{"formula": "LiBC", "sg": "P6_3/mmc", "case": "(11-20) facet, 6.9 Å thick", "xc": "DFT-PBEsol", "CBM depth below vacuum [eV]": 3.40}
{"formula": "ordered As2Te1.5Se1.5", "case": "sheet", "xc": "PBE+D3(BJ)", "remark": "doubtful", "CBM depth below vacuum [eV]": 3.25}
{"formula": "GeBrI", "sg": "P3m1", "case": "sheet, 1 ML", "xc": "LDA+SOC", "remark": "doubtful", "CBM depth below vacuum [eV]": 4.03}
{"formula": "CuKS2", "sg": "Cmcm", "case": "(100) facet, 10.8 Å thick", "xc": "PBEsol+D3(BJ)", "CBM depth below vacuum [eV]": 4.23}
{"formula": "matlockite (PbFCl)", "case": "(100) facet, 8.1 Å thick", "xc": "DFT (LDA)", "CBM depth below vacuum [eV]": 3.26}
{"formula": "AgSrAs", "sg": "P6_3/mmc", "case": "(11-20) facet, 4.4 Å thick", "xc": "DFT (LDA)", "CBM depth below vacuum [eV]": 3.45}
{"formula": "Lu4S5O", "sg": "C2", "case": "(100) facet, 4.9 Å thick", "xc": "DFT-PBEsol", "CBM depth below vacuum [eV]": 3.29}
{"formula": "Bi2Ca2Sr2O", "sg": "Imm2", "case": "(100) facet, 4.8 Å thick", "xc": "PBE+D3", "CBM depth below vacuum [eV]": 0.88}
{"formula": "tetragonal InTlSe2", "case": "(101) facet, 5.2 Å thick", "xc": "HSE06@PBE", "CBM depth below vacuum [eV]": 3.02}
{"formula": "PtSnSe3S", "case": "sheet", "xc": "PBE0@PBE", "CBM depth below vacuum [eV]": 4.15}
{"formula": "HfZrS4", "case": "sheet", "xc": "DFT-PBE", "CBM depth below vacuum [eV]": 5.24}
{"formula": "ordered CaCl1.5Br0.5", "sg": "P-6m2", "case": "(11-20) facet, 4.7 Å thick", "xc": "DFT-PBEsol", "CBM depth below vacuum [eV]": 2.02}
{"formula": "Sr2ZrTiO6", "sg": "I4/m", "case": "(100) surface, 5.6 Å film", "xc": "DFT-PBE", "CBM depth below vacuum [eV]": 1.73}
{"formula": "Sc2O3", "sg": "P-3m1", "case": "(0001) surface, 5.5 Å film", "xc": "DFT-PBE", "CBM depth below vacuum [eV]": 3.17}
{"formula": "LaTaO4", "sg": "Cmc21", "case": "(010) surface, 15.0 Å film", "xc": "DFT-PBE", "CBM depth below vacuum [eV]": 2.79}
{"formula": "alpha-SnO", "sg": "P4/nmm", "case": "sheet, 2 layers", "xc": "r2SCAN+D3(BJ)", "CBM depth below vacuum [eV]": 3.48, "lab value": "SnO (P4/nmm): electron affinity 3.8 eV (printed film about 4 nm thick, UPS)"}
{"formula": "ordered Sn0.25Si0.75", "sg": "P2/m", "case": "(100) facet, hydrogen-terminated film, 17.1 Å thick", "xc": "DFT-PBEsol", "CBM depth below vacuum [eV]": 4.09}
{"formula": "trigonal Te", "case": "(0001) facet, 6.0 Å thick", "xc": "PBE+D3(BJ)", "CBM depth below vacuum [eV]": 4.89, "lab value": "Te (P3121): electron affinity 4.44 eV (298 K)"}
{"formula": "wurtzite InP", "sg": "P6_3mc", "case": "(10-10) facet, 3.6 Å thick", "xc": "revPBE+D3(BJ)", "CBM depth below vacuum [eV]": 3.26, "lab value": "InP (cubic, F-43m): electron affinity 4.38 eV"}
{"formula": "GaIn2Se3", "sg": "Cm", "case": "sheet, 1 ML", "xc": "HSE06@PBE", "CBM depth below vacuum [eV]": 3.97}
{"formula": "ScGaN2", "sg": "Pmc21", "case": "(010) surface, 11.8 Å film", "xc": "DFT-PBEsol", "CBM depth below vacuum [eV]": 2.16}
{"formula": "Pb3S2Se", "sg": "P-3m1", "case": "(11-20) facet, 4.2 Å thick", "xc": "DFT-PBE", "CBM depth below vacuum [eV]": 3.11}
{"formula": "wolframite WNiO4", "case": "(001) facet, 9.8 Å thick", "xc": "DFT-PBEsol", "CBM depth below vacuum [eV]": 5.95}
{"formula": "diaspore (HAlO2)", "sg": "Pnma", "case": "(110) surface, 4.1 Å film", "xc": "DFT-HSE06", "CBM depth below vacuum [eV]": 2.21}
{"formula": "ordered SnSe0.5Te0.5", "sg": "P2_1/m", "case": "sheet, 2 ML", "xc": "r2SCAN+rVV10", "CBM depth below vacuum [eV]": 3.50}
{"formula": "rutile TiO2", "case": "(110) facet, 13.0 Å thick", "xc": "PBE+U", "CBM depth below vacuum [eV]": 4.80, "lab value": "TiO2 (rutile, P42/mnm): electron affinity 3.9 eV (approximate)"}
{"formula": "Sr2ZnWO6", "sg": "P21/c", "case": "(010) surface, 8.4 Å film", "xc": "DFT-PBEsol", "CBM depth below vacuum [eV]": 3.54}
{"formula": "3C-SiC", "sg": "F-43m", "case": "(110) surface, 6.2 Å film, hydrogen-capped", "xc": "DFT-PBE", "CBM depth below vacuum [eV]": 2.71}
{"formula": "HfOTe", "sg": "P3m1", "case": "(11-20) facet, 8.8 Å thick", "xc": "DFT-PBEsol", "CBM depth below vacuum [eV]": 4.48}
{"formula": "GaSe", "sg": "P-6m2", "case": "sheet, 4 ML", "xc": "r2SCAN+D3(BJ)", "CBM depth below vacuum [eV]": 3.84, "lab value": "GaSe (phase not stated): electron affinity 3.35 eV"}
{"formula": "ordered Ga0.6Al0.4Sb", "sg": "Imm2", "case": "(100) facet, 8.7 Å thick", "xc": "DFT-PBEsol", "CBM depth below vacuum [eV]": 4.08}
{"formula": "CuPt-ordered InAs0.5Sb0.5", "sg": "R3m", "case": "(11-20) facet, 6.7 Å thick", "xc": "DFT-PBEsol", "CBM depth below vacuum [eV]": 4.55}